wurtzite indium phosphide (space group P6_3mc), under 1.5 GPa | GGA-PBE | lowest Γ-point phonon frequency excluding acoustic modes (imaginary reported as negative): 52.41 cm-1
Sn3C2Ge (space group P3m1) | MACE-MPA-0 (machine-learned potential) | lowest Γ-point phonon frequency excluding acoustic modes (imaginary reported as negative): 13.25 cm-1
InAlAsSb (space group P3m1), +1% [11-20] uniaxial strain | PET-OMat-S+D3(BJ) (machine-learned potential) | lowest Γ-point phonon frequency excluding acoustic modes (imaginary reported as negative): 35.59 cm-1
ScGaAl2O6 (space group R3) | GGA-PBE | lowest Γ-point phonon frequency excluding acoustic modes (imaginary reported as negative): 182.1 cm-1
Nb2S5 (space group Pbam) | GGA-PBEsol | lowest Γ-point phonon frequency excluding acoustic modes (imaginary reported as negative): -38.85 cm-1
BaAgBi (space group P6_3/mmc) | GGA-PBEsol | lowest Γ-point phonon frequency excluding acoustic modes (imaginary reported as negative): 32.20 cm-1
SrZrO3 (strontium zirconate) (space group Pm-3m), under 20 GPa | MACE-MPA-0 (machine-learned potential) | lowest Γ-point phonon frequency excluding acoustic modes (imaginary reported as negative): -57.74 cm-1
In7PAs6 (space group R3m) | SevenNet-0 (machine-learned potential) | lowest Γ-point phonon frequency excluding acoustic modes (imaginary reported as negative): 21.94 cm-1
GeHf2O6 (space group C2) | MACE-MPA-0 (machine-learned potential) | lowest Γ-point phonon frequency excluding acoustic modes (imaginary reported as negative): 82.40 cm-1
CaZn2PBi (space group Pmmm) | PET-MAD-S 1.6 (machine-learned potential) | lowest Γ-point phonon frequency excluding acoustic modes (imaginary reported as negative): 45.44 cm-1
Hf2ZrC3 (space group I4/mmm), in the Hf2TiC3 lattice | GGA-PBEsol | lowest Γ-point phonon frequency excluding acoustic modes (imaginary reported as negative): 146.5 cm-1
1T-tantalum disulfide (space group P-3m1) | PBE+D3(BJ) | lowest Γ-point phonon frequency excluding acoustic modes (imaginary reported as negative): 228.4 cm-1
GeSnSeTe (space group P4/mmm) | PET-MAD-S 1.6 (machine-learned potential) | lowest Γ-point phonon frequency excluding acoustic modes (imaginary reported as negative): -121.2 cm-1
IrPtAgAl (space group P4mm) | SevenNet-l3i5 (machine-learned potential) | lowest Γ-point phonon frequency excluding acoustic modes (imaginary reported as negative): 65.14 cm-1
GeSnS2Se2, nanosheet, biaxial strain ε_∥ = +2.4% | GGA-PBEsol | lowest Γ-point phonon frequency excluding acoustic modes (imaginary reported as negative): 74.76 cm-1
SiSn (space group Pmma), ε_biax = -1.2% in the (100) plane | GFN1-xTB (tight binding) | lowest Γ-point phonon frequency excluding acoustic modes (imaginary reported as negative): -29.68 cm-1
RbPbBr3 (rubidium lead bromide) (space group Pm-3m), in the RbCdBr3 lattice | SevenNet-0 (machine-learned potential) | lowest Γ-point phonon frequency excluding acoustic modes (imaginary reported as negative): -44.62 cm-1
Hf2ZrSnO8 (space group Pmm2) | MACE-MPA-0 (machine-learned potential) | lowest Γ-point phonon frequency excluding acoustic modes (imaginary reported as negative): -84.30 cm-1
CaF2-type cobalt disilicide, ε_biax = -0.8% in the (001) plane | PET-MAD-S 1.6 (machine-learned potential) | lowest Γ-point phonon frequency excluding acoustic modes (imaginary reported as negative): 293.2 cm-1
Ga2AsSb (space group P3m1), in the Al2AsSb lattice | WC | lowest Γ-point phonon frequency excluding acoustic modes (imaginary reported as negative): 44.19 cm-1
In2AlPSb2 (space group P3m1), in the In2GaPSb2 lattice | GGA-PBE | lowest Γ-point phonon frequency excluding acoustic modes (imaginary reported as negative): 37.59 cm-1
wurtzite beryllium oxide, ε_biax = +2.4% in the (10-10) plane | r²SCAN | lowest Γ-point phonon frequency excluding acoustic modes (imaginary reported as negative): 328.7 cm-1
MgHgZnTe3 (space group P3m1), ε_biax = -4.5% in the (0001) plane | GGA-PBE | lowest Γ-point phonon frequency excluding acoustic modes (imaginary reported as negative): 21.50 cm-1
Hg2STe (space group P3m1), +1% [0001] uniaxial strain | Stillinger-Weber (force field) | lowest Γ-point phonon frequency excluding acoustic modes (imaginary reported as negative): 45.13 cm-1
Mo2S3Se (space group P3m1), ε = +1% along [11-20], all other strain components zero | PBE+D3(BJ) | lowest Γ-point phonon frequency excluding acoustic modes (imaginary reported as negative): 34.05 cm-1
Na5CoSO2 (space group P4/mmm) | MACE-MPA-0 (machine-learned potential) | lowest Γ-point phonon frequency excluding acoustic modes (imaginary reported as negative): 75.84 cm-1
La2RuNiO6 (space group P4/mmm) | MACE-MPA-0 (machine-learned potential) | lowest Γ-point phonon frequency excluding acoustic modes (imaginary reported as negative): -78.17 cm-1
antifluorite potassium hexachloroplatinate | GGA-PBE | lowest Γ-point phonon frequency excluding acoustic modes (imaginary reported as negative): -26.86 cm-1 | direction-averaged optical dielectric constant: 3.152
NaGaSe2 (space group I4/mcm) | PET-OMat-S (machine-learned potential) | lowest Γ-point phonon frequency excluding acoustic modes (imaginary reported as negative): 55.33 cm-1
HgSTe4 (space group Pmmn) | MACE-MPA-0 (machine-learned potential) | lowest Γ-point phonon frequency excluding acoustic modes (imaginary reported as negative): -31.22 cm-1
hcp magnesium (space group P6_3/mmc) | LDA | lowest Γ-point phonon frequency excluding acoustic modes (imaginary reported as negative): 136.8 cm-1
NbCu (space group P6_3/mmc) | GGA-PBE | lowest Γ-point phonon frequency excluding acoustic modes (imaginary reported as negative): 132.8 cm-1